DFT results

The F$_{\mathrm{i}}$ defect in rutile (titanium dioxide) was studied in HSE06, where its distance from the F atom to its nearest neighbour, Ti (charge -1) equals 2.11 Å.